{"compound": "Ti₅Co₆Ni", "space_group": "C2/m, monoclinic", "system": "neutral Ti antisite on the Co site (TiCo) (next to 5 Co, 1 Ni and 7 Ti), vs. pure elements, 24 atoms/cell", "method": "GAM", "remark": "doubtful: it includes the strain energy of another functional's geometry", "formation energy [eV]": 1.28}
{"compound": "Li₂MgCoN₂", "space_group": "R3m, rhombohedral", "method": "DFT-LDA", "remark": "not the ground state", "V/N [Å³/atom]": 9.0}
{"compound": "SrInAlTe₄", "space_group": "P4/nbm, tetragonal", "system": "(100)-oriented surface, 8.2 Å thick film", "method": "hybrid DFT (HSE06)", "ionization potential [eV]": 6.11}
{"compound": "Hg₂ZnS₃", "space_group": "Cmc2₁, orthorhombic", "system": "(100)-oriented surface, 12.1 Å thick film", "method": "hybrid DFT (HSE06)", "⟨dNN⟩ [Å]": 2.397, "slab thickness d between the centres of the outermost atoms [Å]": 10.17, "closest atom–atom distance [Å]": 2.335}
{"compound": "LaPt₄Pd", "space_group": "P6/mmm, hexagonal", "method": "LAK", "remark": "doubtful: it includes the strain energy of another functional's geometry", "formation energy from the elements [eV atom⁻¹]": -0.79}
{"compound": "Sr₈Ca", "space_group": "I4/mmm, tetragonal", "system": "(001)-oriented surface, 5.9 Å thick film", "method": "DFT (PBEsol)", "remark": "doubtful", "electronic density of states near the Fermi level (within about 0.2 eV) [states/eV per atom]": 1.262}
{"compound": "GaN", "method": "hybrid DFT (HSE06)", "theoretical max. energy gap near EF [eV]": 3.213, "theoretical gap between the highest occupied and lowest unoccupied levels [eV]": 3.213, "measured": "band gap 3.4 eV (wurtzite, at Γ)"}
{"compound": "FeGa₄", "space_group": "Im-3m, cubic", "system": "neutral Fe antisite on the Ga site (FeGa), 25 atoms/cell", "method": "DFT (r2SCAN)", "average outward relaxation of the first-neighbor shell around the defect [Å]": 0.069, "maximum host-atom displacement Δr_max [Å]": 0.350}
{"compound": "Mg₄HfSnO₈", "space_group": "F-43m, cubic", "system": "In replacing Sn (InSn), site fraction 1/4", "method": "DFT (r2SCAN)", "cell spin magnetic moment [Bohr magnetons]": 1, "highest spin magnetic moment among all atomic sites [Bohr magnetons]": 0.130}
{"compound": "SrAu₄ZnIn", "space_group": "I-4m2, tetragonal", "system": "neutral Au antisite on the In site (AuIn), 28 atoms/cell", "method": "EV93", "electronic density of states near the Fermi level (within about 0.4 eV) [states/eV per atom]": 0.330}
{"compound": "RuPtAl₂", "space_group": "P4/mmm, tetragonal", "method": "r²SCAN+rVV10", "electronic density of states near the Fermi level (within about 0.4 eV) [states/eV per atom]": 0.164}
{"compound": "Mg₅Pd₄Ni", "space_group": "P4/mmm, tetragonal", "method": "DFT-LDA", "remark": "doubtful", "electronic density of states near the Fermi level (within about 0.2 eV) [states/eV per atom]": 0.338}
{"compound": "Ag8In3", "space_group": "C2/m", "method": "hybrid DFT (HSE06)", "theoretical band gap Eg [eV]": 0.00}
{"compound": "HfZr2S4Se2", "space_group": "P3m1", "system": "V substituting for Hf, 1 in 4", "method": "rVV10", "theoretical gap between the highest occupied and lowest unoccupied levels [eV]": 0.000}
{"compound": "MgGd3O", "space_group": "R-3m", "system": "Cd substituting for Mg, 1 in 6", "method": "hybrid DFT (HSE06)", "cell spin magnetic moment [Bohr magnetons]": 0.005, "highest spin magnetic moment among all atomic sites [Bohr magnetons]": 7.114}
{"compound": "Fr3Bi", "space_group": "Fm-3m", "method": "hybrid DFT (HSE06)", "remark": "doubtful: the gap is so narrow that the bands may be crossed or inverted", "theoretical Eg^dir [eV]": 0.462}
{"compound": "zircon (ZrSiO₄)", "system": "Mo replacing Zr (MoZr), site fraction 1/6", "method": "DFT (PBEsol)", "cell spin magnetic moment [Bohr magnetons]": 2, "highest spin magnetic moment among all atomic sites [Bohr magnetons]": 1.304}
{"compound": "Sn₆SiO₈", "space_group": "I-4m2, tetragonal", "method": "PBE0", "theoretical max. energy gap near EF [eV]": 2.888, "theoretical gap between the highest occupied and lowest unoccupied levels [eV]": 2.888}
{"compound": "InGa₃Al₂P₆", "space_group": "Pmm2, orthorhombic", "system": "neutral vacant P site (VP) (site 6 of 6), vs. pure elements, 24 atoms/cell", "method": "DFT (r2SCAN)", "formation energy [eV]": 3.91}
{"compound": "ZrMo2N3", "space_group": "P63/mcm", "method": "OFR2", "electronic density of states near the Fermi level (within about 0.4 eV) [states/eV per atom]": 0.473}
{"compound": "Nb₄Al₃", "space_group": "Cmmm, orthorhombic", "system": "Zn replacing Al (ZnAl), site fraction 1/12", "method": "PET-OMAD-S (machine-learned potential)", "substitution energy [eV]": 0.34}
{"compound": "CoC₄N₂H₄Cl₂", "system": "P replacing C (PC) in a sheet, site fraction 1/8", "method": "DFT (PBEsol)", "theoretical gap between the highest occupied and lowest unoccupied levels [eV]": 0.040}
{"compound": "Ni₅O₈", "space_group": "C2/m, monoclinic", "method": "DFT (PBEsol)", "remark": "not the ground state; doubtful; without LO-TO splitting", "highest optical phonon frequency at Γ [1/cm]": 646}
{"compound": "Sr₂Mn₃As₂O₂", "space_group": "I4/mmm, tetragonal", "method": "PET-OMat-S (machine-learned potential)", "V/N [Å³/atom]": 19.5}